Simulation summary

| Crystal | Space group | Theory | Remark | Energy of formation [eV/atom] |
|---|---|---|---|---|
| Ga3Ni3P4Cl4 | Imm2, orthorhombic | PBEsol | doubtful: it includes the strain energy of another functional's geometry | -0.41 |